Simulation summary

compound; space group; system; theory; result
Ta3Os; Pm-3n; +1.5% uniaxial deformation along [110]; HSE06; electronic density of states near the Fermi level (within about 0.2 eV) 0.453 states/eV per atom
Co2Pt3Ni2; R3m; -; r²SCAN; "electronic density of states near the Fermi level (within about 0.2 eV) 1.003 states/eV per atom; spin polarisation near the Fermi level -67.15 %; maximum spin magnetic moment on a single atom 2.115 μB"